{"compound": "Ru2Al3", "space_group": "I4/mmm, No. 139", "system": "substitutional Sb impurity at the Ru site, 1 in 10", "method": "WC", "remark": "doubtful: it includes the strain energy of another functional's geometry", "substitution energy [eV]": 3.11}